DFT results

| formula | symmetry | theory | remark | energy of mixing ΔE_mix (reference states: SiAsS and SnAsS, both in space group P-1) [meV atom⁻¹] |
|---|---|---|---|---|
| SnSiAs2S2 | P1, no. 1 | PBE0-1/3 | doubtful: it includes the strain energy of another functional's geometry | 5.131 |
| SnSi3As4S4 | P1 | LDA | doubtful: it includes the strain energy of another functional's geometry | 9.727 |
| Sn3SiAs4S4 | P1, no. 1 | r2SCAN+D3(BJ) | doubtful: the cell and its end members may not have kept one structure | 7.842 |